At the HSE level, V_O+S near the SiO<sub>2</sub>/4H-SiC polar-face interfaces (depth 0.9 Å in a-SiO<sub>2</sub> from interface 1, on Si-face 4H-SiC (0001)) (remark: one site in one model; one charge is only metastable; this method missed its lab check) shows a (+1/0) charge transition level above the VBM of 4H-SiC of -0.30 eV.